## MgPtSi [F4̄3m]
HSE12 results
C44: 28.50 GPa
ν_H: 0.389
polycrystalline longitudinal elastic wave velocity v_l: 4.526 km/s
v_t (polycrystal): 1.930 km/s
Θ_D (elastic): 251.1 K

## MoTa₂VC₃ [R3m]
SevenNet-0 (machine-learned potential) results
C44: 77.70 GPa
ν_H: 0.319
polycrystalline longitudinal elastic wave velocity v_l: 5.048 km/s
v_t (polycrystal): 2.601 km/s
Θ_D (elastic): 381.8 K